Computed values

1. BiSn₄La₃ in No. 140: r²SCAN colour parameter L* 78, CIELAB a* 0.00, b* value -1, CIE 1976 a,b chroma 1
2. Pt₄La₄Sr in No. 87: r²SCAN colour parameter L* 77, CIELAB a* 3, b* value 37, CIE 1976 a,b chroma 37
3. Cu2Si in P-62m: r²SCAN colour parameter L* 82, CIELAB a* -1, b* value -2, CIE 1976 a,b chroma 2
4. Au₅Pd₅Sc₂ in No. 12: r²SCAN colour parameter L* 79, CIELAB a* 1, b* value -1, CIE 1976 a,b chroma 1
5. Ni4RuAl5 in P4/mmm: r²SCAN colour parameter L* 73, CIELAB a* -4, b* value 2, CIE 1976 a,b chroma 4
6. BaCaMg2Au4 in R-3m: r²SCAN colour parameter L* 81, CIELAB a* -1, b* value 2, CIE 1976 a,b chroma 2
7. Ag₅Pd₅Ba₂ in No. 47: r²SCAN colour parameter L* 79, CIELAB a* 2, b* value 2, CIE 1976 a,b chroma 3
8. CuIrCa₂ in No. 123: r²SCAN colour parameter L* 85, CIELAB a* 1, b* value 7, CIE 1976 a,b chroma 7
9. Rh₇Y₃Ge₄ in No. 12: r²SCAN colour parameter L* 80, CIELAB a* -1, b* value 3, CIE 1976 a,b chroma 3
10. ScCo3GeC in P6/mmm: r²SCAN colour parameter L* 76, CIELAB a* 5, b* value 0.00, CIE 1976 a,b chroma 5
11. Ba2Au4GaSn3 in P-4m2: r²SCAN colour parameter L* 79, CIELAB a* 1, b* value 6, CIE 1976 a,b chroma 6
12. AgBiO₅As in No. 15: r²SCAN colour parameter L* 40, CIELAB a* 2, b* value -4, CIE 1976 a,b chroma 4
13. CuNi₃ in No. 12: r²SCAN colour parameter L* 85, CIELAB a* 0.00, b* value 4, CIE 1976 a,b chroma 4
14. Mg₁₅Ca in No. 187: r²SCAN colour parameter L* 96, CIELAB a* 0.00, b* value 1, CIE 1976 a,b chroma 1
15. Pd₅TaMg₄ in No. 123: r²SCAN colour parameter L* 84, CIELAB a* -3, b* value 9, CIE 1976 a,b chroma 10
16. Mg2Au2Bi in P4/mbm: r²SCAN colour parameter L* 89, CIELAB a* 0.00, b* value 0.00, CIE 1976 a,b chroma 0.00
17. Sr5CaAs4 in Immm: r²SCAN+rVV10 colour parameter L* 62, CIELAB a* -3, b* value -2, CIE 1976 a,b chroma 4
18. SnZn₂Ni₅ in No. 139: r²SCAN colour parameter L* 79, CIELAB a* 2, b* value 12, CIE 1976 a,b chroma 13
19. ScLa₄Te₅ in No. 166: r²SCAN+rVV10 colour parameter L* 50, CIELAB a* 9, b* value 10, CIE 1976 a,b chroma 13
20. LiYb3Cd2 in P-3m1: r²SCAN colour parameter L* 78, CIELAB a* 7, b* value 5, CIE 1976 a,b chroma 9
21. AlPtMg in No. 189: r²SCAN colour parameter L* 88, CIELAB a* -2, b* value 2, CIE 1976 a,b chroma 3
22. Sc2Pt2InGa3 in Cm: r²SCAN colour parameter L* 77, CIELAB a* 0.00, b* value 3, CIE 1976 a,b chroma 3
23. Ga₂Cu₃Sr in No. 63: r²SCAN colour parameter L* 81, CIELAB a* 2, b* value 9, CIE 1976 a,b chroma 10
24. Zn₃Ni₂Si in No. 227: r²SCAN colour parameter L* 81, CIELAB a* -1, b* value 2, CIE 1976 a,b chroma 2